Calculated properties

At the r²SCAN level, Co$_2$La$_6$Sn [Immm] shows an enthalpy of formation of -0.24 eV per atom. At the r²SCAN level, CdGdPd [P$\bar{6}$2m] shows an enthalpy of formation of -0.69 eV per atom. At the r2SCAN+rVV10 level, SmHoCl3 [C2/m] shows an enthalpy of formation of -2.24 eV per atom. According to r2SCAN+U, LiSr4Mo3O12 [Im-3m] has an enthalpy of formation of -2.65 eV per atom. At the r²SCAN level, Ag$_2$Pd$_3$Y$_2$ [C2/m] shows an enthalpy of formation of -0.62 eV per atom. According to r²SCAN, Ag$_2$F$_8$SnSr [P2/m] has an enthalpy of formation of -2.56 eV per atom. According to r²SCAN, AuCa$_2$ClO$_2$ [R$\bar{3}$m] has an enthalpy of formation of -2.36 eV per atom. According to r²SCAN, BaCaGeO$_4$ [P2$_1$/m] has an enthalpy of formation of -2.70 eV per atom. According to r²SCAN, Pt$_5$Rh [C2/m] has an enthalpy of formation of -0.01 eV per atom. At the r²SCAN level, AgAu$_2$Zn$_3$ [Cmmm] shows an enthalpy of formation of -0.17 eV per atom. According to r2SCAN+rVV10, LaSTe [P4/nmm] has an enthalpy of formation of -1.90 eV per atom. According to r²SCAN, Sr4Ag3Ga [Pmm2] has an enthalpy of formation of -0.31 eV per atom. At the r²SCAN level, NiZn$_5$ [Amm2] shows an enthalpy of formation of -0.10 eV per atom. At the r²SCAN level, Ag$_2$GeSr$_2$ [C2/m] shows an enthalpy of formation of -0.38 eV per atom. At the r²SCAN level, AgS$_3$SnY [P2$_1$/m] shows an enthalpy of formation of -1.10 eV per atom. At the r²SCAN level, AuNbPdRh [I$\bar{4}$m2] shows an enthalpy of formation of -0.38 eV per atom. At the r²SCAN level, Y4SnGeC [Cmcm] shows an enthalpy of formation of -0.81 eV per atom. At the r2SCAN+rVV10 level, Ba$_6$H$_2$IN$_3$ [P$\bar{3}$m1] shows an enthalpy of formation of -0.91 eV per atom. According to r2SCAN+rVV10, C$_{14}$H$_{14}$ClNO$_4$ [Cc] has an enthalpy of formation of -0.27 eV per atom. At the r²SCAN level, AlCaPt$_2$Sn [P4/nmm] shows an enthalpy of formation of -0.93 eV per atom. At the r2SCAN+rVV10 level, Br$_{18}$Cs$_2$Nb$_6$Pb [R$\bar{3}$] shows an enthalpy of formation of -1.26 eV per atom. At the r²SCAN level, Rh6CuZn5 [Immm] shows an enthalpy of formation of -0.33 eV per atom. According to r²SCAN, Sc6Ga2C [P4/mmm] has an enthalpy of formation of -0.58 eV per atom. At the r²SCAN level, AmF$_6$Na$_3$ [P2$_1$/c] shows an enthalpy of formation of -3.30 eV per atom.